First-principles data

We ran r2SCAN meta-GGA on Al1 Ga1 In3 P5 in R3m and found that its formation enthalpy is -0.44 eV/atom.